DFT results

zinc-blende AlP by HSE06 hybrid DFT -> density-of-states mass of the holes in HSE06 1.58 mₑ, complexity factor of the holes in HSE06 3.5, hole mass in HSE06, in the lightest direction 0.69 mₑ, hole mass in HSE06, in the heaviest direction 0.69 mₑ, least vertical distance from the holes' band to the next, near its edge, in HSE06 0.00 eV, assured complexity factor of the holes in HSE06 3.5
Mg3In2AlP3Se2S [Pmn21], carriers: holes by HSE06 with spin-orbit coupling where it matters, at 300 K -> density-of-states mass of the holes in HSE06 1.29 mₑ
monoclinic Hg₂MgTe₃ [Cc, No. 9] by HSE06 with spin-orbit coupling where it matters, at 300 K -> density-of-states mass of the holes in HSE06 0.73 mₑ
monoclinic InZnAgTe₃ [Cm, No. 8] by HSE06 with spin-orbit coupling where it matters, at 300 K -> density-of-states mass of the holes in HSE06 0.38 mₑ
orthorhombic BeZnTe₂ [Pna2₁, No. 33], carriers: holes by HSE06 with spin-orbit coupling where it matters, at 300 K -> density-of-states mass of the holes in HSE06 0.41 mₑ
rhombohedral GePH₄Cl₃ [R3m, No. 160] by HSE06 with spin-orbit coupling where it matters, at 300 K -> density-of-states mass of the holes in HSE06 0.29 mₑ
AlAs [Pbam], carriers: holes by HSE06 with spin-orbit coupling where it matters, at 300 K -> density-of-states mass of the holes in HSE06 0.63 mₑ
AgBeAlTe3 [Cc], carriers: holes by HSE06 with spin-orbit coupling where it matters, at 300 K -> density-of-states mass of the holes in HSE06 0.59 mₑ